Simulation summary

Q: What does r2SCAN meta-GGA give for P_Si–Cᵢ in 4H-silicon carbide (P6₃mc) (4H polytype, charge +1, Cs symmetry, atom: the defect's P, with 4 C as neighbours) (remark: the ground state's spin is unsure)?
A: The on-site IFC along the stiffest principal axis (rest of the lattice fixed) is 42.1 eV/Å², the second-largest eigenvalue of the single-atom Hessian (all other atoms frozen) is 32.0 eV/Å² and the lowest eigenvalue of the single-atom Hessian (all other atoms frozen) is 27.1 eV/Å².

Task: estimate the r2SCAN meta-GGA result for C_O–Ti_Hf in m-hafnium oxide (charge +2, at a 3-fold site of O, C1 symmetry, atom: the defect's C, with 2 O, 1 Ti and 2 Hf as neighbours).
Answer: on-site IFC along the stiffest principal axis (rest of the lattice fixed) 29.1 eV/Å², second-largest eigenvalue of the single-atom Hessian (all other atoms frozen) 21.2 eV/Å² and lowest eigenvalue of the single-atom Hessian (all other atoms frozen) 11.3 eV/Å²

Task: estimate the r2SCAN meta-GGA result for F_O–Zr_Si in α-quartz silica (charge +1, C1 symmetry, atom: the defect's F, with 1 Si as neighbours).
Answer: on-site IFC along the stiffest principal axis (rest of the lattice fixed) 35.3 eV/Å², second-largest eigenvalue of the single-atom Hessian (all other atoms frozen) 3.65 eV/Å² and lowest eigenvalue of the single-atom Hessian (all other atoms frozen) 3.34 eV/Å²

Task: estimate the r2SCAN meta-GGA result for Li_Zn–N_O in zincite (zinc oxide) (charge -1, C3v symmetry, atom: the defect's Li, with 3 O and 1 N as neighbours).
Answer: on-site IFC along the stiffest principal axis (rest of the lattice fixed) 5.44 eV/Å², second-largest eigenvalue of the single-atom Hessian (all other atoms frozen) 5.38 eV/Å² and lowest eigenvalue of the single-atom Hessian (all other atoms frozen) 2.66 eV/Å²

Task: estimate the r2SCAN meta-GGA result for C on O's site next to N on O's site in alpha-Al2O3 (R-3c) (charge -1, C1 symmetry, atom: the defect's N, with 3 Al and 1 C as neighbours).
Answer: on-site IFC along the stiffest principal axis (rest of the lattice fixed) 31.5 eV/Å², second-largest eigenvalue of the single-atom Hessian (all other atoms frozen) 23.9 eV/Å² and lowest eigenvalue of the single-atom Hessian (all other atoms frozen) 7.90 eV/Å²

Task: estimate the r2SCAN meta-GGA result for Ga_Si–Fᵢ in diamond cubic silicon (Fd3̄m) (charge 0, C1 symmetry, atom: the defect's F, with 1 Si and 1 Ga as neighbours).
Answer: on-site IFC along the stiffest principal axis (rest of the lattice fixed) 28.6 eV/Å², second-largest eigenvalue of the single-atom Hessian (all other atoms frozen) 1.50 eV/Å² and lowest eigenvalue of the single-atom Hessian (all other atoms frozen) 0.70 eV/Å²

Task: estimate the r2SCAN meta-GGA result for C_N–P_Si in β-silicon nitride (charge 0, C1 symmetry, atom: the defect's P, with 1 C and 3 N as neighbours).
Answer: on-site IFC along the stiffest principal axis (rest of the lattice fixed) 52.0 eV/Å², second-largest eigenvalue of the single-atom Hessian (all other atoms frozen) 39.6 eV/Å² and lowest eigenvalue of the single-atom Hessian (all other atoms frozen) 34.4 eV/Å²